Simulation summary

orthorhombic OsCoCe [Imma] by r2SCAN meta-GGA => imaginary part of the interband dielectric function at 0.5 eV 79, imaginary part of the interband dielectric function at 0.75 eV 69, imaginary part of the interband dielectric function at 1 eV 53, imaginary part of the interband dielectric function at 1.25 eV 47, imaginary part of the interband dielectric function at 1.5 eV 42, imaginary part of the interband dielectric function at 2 eV 32